Within DFT (PBEsol), Pt₃Cu in P-6m2 (on the lattice of Co3Cu) is found to have a mean NN distance of 2.384 Å and an average Pt-site bond length (12 nearest neighbors) of 2.485 Å.
Within DFT (PBEsol), Ni₃Ag₃Sn₂ in P4mm (+3% shear strain between [110] and [001]) is found to have a mean NN distance of 2.633 Å, a min. Sn–1NN distance of 2.541 Å and a distance from Sn to its farthest first-shell neighbor of 3.197 Å.
TiTa₂ in Fd-3m (on the lattice of HfTa2) was studied in DFT (PBEsol), where its mean NN distance equals 2.896 Å and its average Ti-site bond length (16 nearest neighbors) equals 3.247 Å.
Na4TeO5 in P-1 (+3.6% biaxial strain in the (001) plane, other dimensions held) was studied in DFT (PBEsol), where its mean NN distance equals 2.122 Å, its min. O–1NN distance equals 1.920 Å and its distance from O to its farthest first-shell neighbor equals 2.095 Å.
Within rVV10, W₃MoSe₇Te in Cm (+3.38% shear strain between [001] and [010]) is found to have a mean NN distance of 2.578 Å, a min. Se–1NN distance of 2.557 Å and a distance from Se to its farthest first-shell neighbor of 2.595 Å.
A sheet of TiSSe was studied in DFT (PBEsol), where its mean NN distance equals 2.434 Å, its thickness t measured between outermost atomic centres equals 3.154 Å, its lattice parameter along the a axis equals 3.404 Å, its length of lattice vector b equals 5.913 Å and its average Ti-site bond length (6 nearest neighbors) equals 2.468 Å.
Fe2W in P63/mmc (+1.2% shear strain between [0001] and [1-100]) was studied in DFT (PBEsol) (remark: doubtful), where its mean NN distance equals 2.418 Å, its min. W–1NN distance equals 2.687 Å and its distance from W to its farthest first-shell neighbor equals 2.883 Å.
Ta₂NbSbO₁₀ in Pm (+2% uniaxial strain along [100], other dimensions held) was studied in DFT (PBE), where its mean NN distance equals 1.912 Å, its min. Ta–1NN distance equals 1.848 Å and its distance from Ta to its farthest first-shell neighbor equals 2.251 Å.
Mo3Co in Pm-3n (on the lattice of Mo3Ir) was studied in DFT (PBEsol), where its mean NN distance equals 2.541 Å and its average Co-site bond length (12 nearest neighbors) equals 2.760 Å.
A sheet of FeSe (+2% uniaxial strain along a shortest lattice vector) was studied in DFT (PBE) (remark: doubtful), where its mean NN distance equals 2.305 Å, its thickness t measured between outermost atomic centres equals 2.767 Å, its min. Se–1NN distance equals 2.305 Å, its distance from Se to its farthest first-shell neighbor equals 2.321 Å and its resulting in-plane strain in the transverse direction equals -0.724 %.
Within DFT (PBEsol), NiCu₅Al₂ in R-3m (on the lattice of AgCu5Al2) is found to have a mean NN distance of 2.534 Å and an average Ni-site bond length (14 nearest neighbors) of 2.713 Å.
Zn₄Se₂STe in Pm (+1.5% biaxial strain in the (010) plane, other dimensions held) was studied in DFT (PBEsol), where its mean NN distance equals 2.433 Å, its min. S–1NN distance equals 2.352 Å and its distance from S to its farthest first-shell neighbor equals 2.420 Å.
Within rev-vdW-DF2, MoZrSe4 in P-6m2 (+2% biaxial strain in the (0001) plane, other dimensions held) is found to have a mean NN distance of 2.644 Å, a min. Se–1NN distance of 2.603 Å and a distance from Se to its farthest first-shell neighbor of 2.686 Å.
CoRu in P2₁/m (on the lattice of CoFe) was studied in DFT (PBEsol), where its mean NN distance equals 2.376 Å and its average Ru-site bond length (8 nearest neighbors) equals 2.459 Å.
A sheet of BiSbSeTe2 (+3.2% uniaxial strain in its plane, at right angles to a shortest lattice vector) was studied in DFT (PBE), where its mean NN distance equals 3.043 Å, its thickness t measured between outermost atomic centres equals 7.099 Å, its min. Bi–1NN distance equals 3.063 Å, its distance from Bi to its farthest first-shell neighbor equals 3.139 Å and its resulting in-plane strain in the transverse direction equals -0.627 %.
Within DFT (PBE), GeSiO4 in P21 (+1.5% biaxial strain in the (001) plane, other dimensions held) is found to have a mean NN distance of 1.672 Å, a min. Ge–1NN distance of 1.753 Å and a distance from Ge to its farthest first-shell neighbor of 1.769 Å.